[G0W0@r2SCAN] CaFe2O4-type BaDy2O4 (remark: 4f levels left out): G0W0-corrected r2SCAN minimum direct band gap = 5.41 eV, Eg,dir − Eg (G0W0 on r2SCAN) = 0.00 eV